Compound	Space group	System	Functional	Result
InGaAl2P4	Pm	+6.75% shear strain between [001] and [100]	LDA	E_strain 10.60 meV per atom; shearing stress 2.374 GPa
WMoSe₄	P2₁/m	-1.2% uniaxial deformation along [100]	LDA	E_strain 1.811 meV per atom; uniaxial tensile stress (negative in compression) -2.401 GPa
zincblende cadmium sulfide	F4̄3m	+1.5% isotropic strain within the (111) plane	Stillinger-Weber (force field)	E_strain 4.706 meV per atom; average of the two in-plane principal stresses (tension taken as positive) 1.980 GPa
Sn₃C₂Ge	I4̄m2	-1% uniaxial deformation along [110]	PBE	E_strain 0.688 meV per atom; uniaxial tensile stress (negative in compression) -0.864 GPa
Al₃As₂PO₁₂	C2	-1.6% uniaxial deformation along [001]	CHGNet 0.3.0 (machine-learned potential)	E_strain 0.544 meV per atom; uniaxial tensile stress (negative in compression) -0.738 GPa
Fe2Pt3Pd3	P4mm	-2.25% biaxial strain in the (001) plane	PET-OMat-S (machine-learned potential)	E_strain 10.69 meV per atom; average of the two in-plane principal stresses (tension taken as positive) -5.331 GPa
CdZnS2	R3m	-0.5% biaxial strain in the (10-10) plane	PET-OMat-S (machine-learned potential)	E_strain 0.388 meV per atom; average of the two in-plane principal stresses (tension taken as positive) -0.525 GPa
trigonal tellurium	P3₁21	-0.5% isotropic strain within the (101̄0) plane	LDA	E_strain 0.333 meV per atom; average of the two in-plane principal stresses (tension taken as positive) -0.358 GPa
Hf₄TiCN₄	R3m	+1.5% uniaxial deformation along [112̄0]	SevenNet-l3i5 (machine-learned potential)	E_strain 2.398 meV per atom; uniaxial tensile stress (negative in compression) 4.474 GPa
FeCo₂Si₆	P3̄m1	-1% uniaxial deformation along [0001]	PET-OMat-S (machine-learned potential)	E_strain 0.842 meV per atom; uniaxial tensile stress (negative in compression) -2.217 GPa
GeSi₂	Cm	-2% uniaxial deformation along [100]	PBEsol	E_strain 3.746 meV per atom; uniaxial tensile stress (negative in compression) -2.836 GPa
AlTaO4	Cmc21	+4.5% shear strain between [001] and [010]	PET-OMat-S (machine-learned potential)	E_strain 7.484 meV per atom; shearing stress 4.332 GPa